Simulation summary

[r²SCAN+rVV10] Ba2MnScSe5 in Cmc21, No. 36: plasma energy ħω_p = 1.12 eV, root-mean-square Fermi velocity = 2.24 ×10⁵ m/s, ρλ = 90.3 ×10⁻¹⁶ Ω m², ħω_p,min = 0.43 eV, largest principal value of ω_p = 1.66 eV, resistivity scaling figure of merit ρλ for the best axis = 41.3 ×10⁻¹⁶ Ω m²
[r²SCAN] NbO2 in C2/m: plasma energy ħω_p = 0.47 eV, root-mean-square Fermi velocity = 1.02 ×10⁵ m/s, ρλ = 241 ×10⁻¹⁶ Ω m², ħω_p,min = 0.32 eV, largest principal value of ω_p = 0.56 eV, resistivity scaling figure of merit ρλ for the best axis = 182 ×10⁻¹⁶ Ω m²
[r²SCAN] Zr4TaRu5 in P4/mmm: plasma energy ħω_p = 4.12 eV, root-mean-square Fermi velocity = 4.97 ×10⁵ m/s, ρλ = 16.7 ×10⁻¹⁶ Ω m², ħω_p,min = 3.64 eV, largest principal value of ω_p = 4.34 eV, resistivity scaling figure of merit ρλ for the best axis = 14.7 ×10⁻¹⁶ Ω m²
[r²SCAN] ZrRuGa2 in P21/m, No. 11: plasma energy ħω_p = 3.60 eV, root-mean-square Fermi velocity = 3.86 ×10⁵ m/s, ρλ = 16.3 ×10⁻¹⁶ Ω m², ħω_p,min = 2.52 eV, largest principal value of ω_p = 4.24 eV, resistivity scaling figure of merit ρλ for the best axis = 12.6 ×10⁻¹⁶ Ω m²
[r²SCAN] CaScNi2Al4 in Amm2, No. 38: plasma energy ħω_p = 4.02 eV, root-mean-square Fermi velocity = 4.56 ×10⁵ m/s, ρλ = 14.8 ×10⁻¹⁶ Ω m², ħω_p,min = 3.39 eV, largest principal value of ω_p = 4.77 eV, resistivity scaling figure of merit ρλ for the best axis = 11.3 ×10⁻¹⁶ Ω m²
[r²SCAN] Sr2InSn3 in Cm, No. 8: plasma energy ħω_p = 3.31 eV, root-mean-square Fermi velocity = 5.37 ×10⁵ m/s, ρλ = 26.3 ×10⁻¹⁶ Ω m², ħω_p,min = 3.05 eV, largest principal value of ω_p = 3.55 eV, resistivity scaling figure of merit ρλ for the best axis = 23.9 ×10⁻¹⁶ Ω m²
[r²SCAN] La6AgAu5 in Immm, No. 71: plasma energy ħω_p = 4.50 eV, root-mean-square Fermi velocity = 5.42 ×10⁵ m/s, ρλ = 14.3 ×10⁻¹⁶ Ω m², ħω_p,min = 4.37 eV, largest principal value of ω_p = 4.74 eV, resistivity scaling figure of merit ρλ for the best axis = 12.9 ×10⁻¹⁶ Ω m²
[r²SCAN] AgAu3In in P21/m: plasma energy ħω_p = 7.06 eV, root-mean-square Fermi velocity = 11.2 ×10⁵ m/s, ρλ = 11.5 ×10⁻¹⁶ Ω m², ħω_p,min = 5.97 eV, largest principal value of ω_p = 8.17 eV, resistivity scaling figure of merit ρλ for the best axis = 8.81 ×10⁻¹⁶ Ω m²